First-principles data

When CaGe2 (I41/amd) is calculated with PBEsol, the volume is 22.9 Å3/atom. We ran r2SCAN on a (10-14) slab of Mg2SnTa2O9 (R-3c) and found that its surface formation energy is 1.07 J/m^2.